Computed values

formula	symmetry	case	method	result	expt.
BiSnMn	Fmmm, orthorhombic	(010) plane strained biaxially by -1.5%	DFT (PBE)	cell volume per atom 22.2 A^3/atom	-
nickel selenide	P63/mmc, hexagonal	cell parameters taken from NiS	DFT (PBE)	density of electronic states g(E) within roughly 0.2 eV on either side of the Fermi level 0.508 states/eV per atom; ⟨vF⟩ 4.666 10⁵ m/s; largest single-site spin moment (m_max) 0.000 μB	-
lithium arsenate	Pmn21, orthorhombic	ε_[001] = +1.2%, uniaxial	optB88-vdW	electron band mass 0.62 m0	-
SnHfS4	Cmmm, orthorhombic	(001) plane strained biaxially by -1.6%	DFT (r2SCAN)	calculated E_gap 0.00 eV	-
orthorhombic cesium lead bromide	Pnma, orthorhombic	(001) plane strained biaxially by +2.4%	DFT (PBEsol)	lattice parameter a 9.910 Å; cell length b 4.651 Å; c-axis length 16.32 Å; crystal density 5.120 g/cm3; avg. NN distance rNN 3.100 Å; minimum distance from Br to its nearest neighbors 2.854 Å	CsPbBr3 (perovskite, Pnma): a = 5.874 Å (on the paper's own axes); unstrained CsPbBr3 (orthorhombic, Pnma): density = 4.87 g/cm³ (300 K)
tetragonal yttrium niobate	-	-	DFT (PBEsol)	lowest optical phonon frequency at Γ (imaginary shown as negative) 101.0 cm⁻¹; average ε∞ 4.871; orientationally averaged refractive index in the long-wavelength limit 2.207; birefringence (ne − no) -0.065	-
TaW3Ag	Cm	-	DFT (r2SCAN)	lattice parameter a 13.36 Å; cell length b 4.585 Å; c-axis length 2.717 Å; crystal density 16.90 g/cm3; avg. NN distance rNN 2.717 Å; β (conventional cell) 97.27 °	-
CSi7	R3, rhombohedral	ε_[11-20] = -1.5%, uniaxial	GFN1-xTB (tight binding)	cell volume per atom 17.2 A^3/atom	-
ordered GaTe0.25Se0.75	P2/m, monoclinic	(001) plane strained biaxially by +4.5%	r2SCAN+D3(BJ)	strain energy per atom 33.57 meV/atom; avg. in-plane stress (+ = tension) 4.328 GPa	-
aluminum chloride	C2/m, monoclinic	(001) plane strained biaxially by -1%	PBE+D3(BJ)	strain energy per atom 1.729 meV/atom; avg. in-plane stress (+ = tension) -1.007 GPa	-
NbTaV2O8	Imm2, orthorhombic	ε_[010] = -2.4%, uniaxial	DFT (PBE)	density of electronic states g(E) within roughly 0.4 eV on either side of the Fermi level 0.378 states/eV per atom; spin polarization near the Fermi level 93.66 %; largest single-site spin moment (m_max) 1.760 μB; strain energy per atom 8.452 meV/atom; uniaxial stress (+ tensile, − compressive) -9.799 GPa	-
GaBiPAs	Pmm2, orthorhombic	-	DFT (PBEsol)	ΔHf 0.11 eV/atom	-
CuAgCo2	P-6m2, hexagonal	-	DFT (PBE)	cell volume per atom 13.1 A^3/atom	-
Sb2Al3P2As3	R3m	-	MACE-MPA-0 (machine-learned potential)	cell volume per atom 25.8 A^3/atom	-
SnSiO4	Fmmm	-	DFT (PBE)	electron band mass 0.51 m0	-
Cd2Mg2SSeTe2	Pmm2, orthorhombic	(001) plane strained biaxially by +0.5%	DFT (r2SCAN)	strain energy per atom 0.174 meV/atom; avg. in-plane stress (+ = tension) 0.213 GPa	-